Calculated properties

At the PBEsol on r2SCAN geometries level, gallium impurity atoms dissolved in Ti$_2$N (P4$_2$/mnm) (rich limits set by the pure elements or spontaneous vacancies, ignoring other compounds) (remark: the same calculation in r2SCAN missed its lab check; this route is in doubt) shows an equilibrium activation energy of diffusion by Ti vacancies, from its most stable site (Ti-rich) of 6.55 eV and an equilibrium activation energy of diffusion by Ti vacancies, from its most stable site (N-rich) of 3.78 eV. At the PBEsol at r2SCAN's lattice level, a F$_{\mathrm{Te}}$ center in cubic CdTe (charge -1, C2v symmetry) shows a mean distance from F to 2 Cd neighbours (for the defect's F, 64-site cell, one k-point) of 2.226 Å. According to r2SCAN on r2SCAN+rVV10 geometries, a surface Ta atom (bonded to 10 Ta, and to 2 C of the adsorbate; 0.1 Å above the adsorbate-free surface's top heavy atom) beside reacted hexafluorobutadiene (split into 4 × F (on Ta) and C4F2 (on Ta)) on adsorbate-free Ta (110) facet (coverage 0.81 per nm²) (remark: other products may be lower) has a Bader charge of Ta (ground state) of 0.32 e and a Bader charge of Ta (with the core hole, counting its charge) of -0.39 e. At the r2SCAN+rVV10 level, an unsupported (101) thin film of I41/amd anatase TiO$_2$ with a thickness of 6 metal-atom layers (2×1 cell, bare, doped with 2 Lu for Ti and 1 O vacancy per 39 Å² cell, dopants in the second cation layer) (remark: not checked against measurements) shows a mean change on doping in the bond vectors of cation layer 1 (counted from the face near the dopants) of 0.40 Å, a mean change on doping in the bond vectors of cation layer 2 (counted from the face near the dopants) of 0.75 Å, a mean change on doping in the bond vectors of cation layer 3 (counted from the face near the dopants) of 0.27 Å, a mean change on doping in the bond vectors of cation layer 4 (counted from the face near the dopants) of 0.07 Å, a mean change on doping in the bond vectors of cation layer 5 (counted from the face near the dopants) of 0.03 Å and a mean change on doping in the bond vectors of cation layer 6 (counted from the face near the dopants) of 0.01 Å. At the ωB97M-V//r2SCAN+rVV10 level, trimethyl indium adsorbed on the bare (110) facet of InAs (coverage 0.64 per nm², reacted: split into InC2H6 (on As) and CH3 (on In), 1 In-C bond opened) (remark: the same calculation in r2SCAN+rVV10 missed its lab check; other products may be lower) shows a reactive adsorption energy from the gas (negative if exothermic) of -1.59 eV. At the r2SCAN level, Sn-doped AlSb (F-43m, 2.7×10²⁰ cm⁻³, 1.56% of Al sites substituted) (periodic array of neutral dopants, at the undoped r2SCAN+rVV10 lattice, site symmetry -43m) (remark: not checked against measurements) shows a mean nearest-neighbor distance of Sn of 2.854 Å, a displacement of Sn from the lattice site of 0.00 Å and a mean nearest-neighbor distance of the replaced atom in the undoped host of 2.667 Å. At the rev-vdW-DF2 level, the reaction MoCp2Cl2(g) + 5/7 (CH3)3CNH2(g) → Mo(s) + 16/7 CpH(g) + 5/7 CH3CN(g) + 2 HCl(g) (remark: this method missed its lab check, putting depositions too far uphill) shows an electronic reaction energy of 3.49 eV, a reaction free energy with each gas at 1 bar (200 °C) of 0.57 eV, a reaction free energy with each gas at 1 bar (300 °C) of 0.05 eV and a reaction free energy with each gas at 1 bar (400 °C) of -0.46 eV. At the r2SCAN level, near-interface V_Ga, fully strained (pseudomorphic) In$_{0.5}$Ga$_{0.5}$As on InP(001) (5.2 Å into the In0.5Ga0.5As from interface 1, at a site bonded to 4 As) (remark: one site in one model; a broken-symmetry spin state; the same calculation in HSE06 missed its lab check) shows an effective correlation energy U (charge -2) of 0.33 eV. At the HSE06 on r2SCAN geometries level, one extra Ni atom in 7% F fluorosilicate glass (SiOF) (charge +1, Fermi level at mid-gap, mean over cells' lowest sites) (remark: not checked against measurements; the glass is a bond-switching model) shows a solution energy (against a free Ni atom) of -1.94 eV. According to HSE06, H interstitial near the o-HfO$_2$(100)/a-SiO$_2$ interface (4.0 Å into the orthorhombic HfO2 from interface 2, bonded to 1 O at charge +1, bonded to 3 Hf at charge -1) (remark: one site in one model; a metastable level; the H stays a proton, with its electrons on the stack's own atoms; this method missed its lab check) has a transition level above valence band of amorphous SiO2 (0/-1) of 3.16 eV and a transition level below conduction band of amorphous SiO2 (0/-1) of 4.31 eV. According to PBEsol, the band of the antisymmetric C-H stretch of CH2 bonded to C and Ir (one mode per cell) at the reacting site after the step Pt(MeCp)Me3 → C9H15Pt* + H* (Pt(MeCp)Me3 dissociates at a C-H bond of the ring's methyl) on bare (111)-oriented Ir (1.0 nm² cell) (remark: such values missed their lab check in r2SCAN+rVV10; the product may have lower forms) has a harmonic wavenumber of 3067 cm-1. At the optB88-vdW//rev-vdW-DF2 level, the reaction Hf(N(CH3)2)3(NH2)* → Hf(HN(CH3)2)(N(CH3)2)2(NH)* on Hf/N-terminated HfN(100) (remark: the same calculation in rev-vdW-DF2 missed its lab check) shows an activation barrier from the adsorbed reactant of 1.53 eV.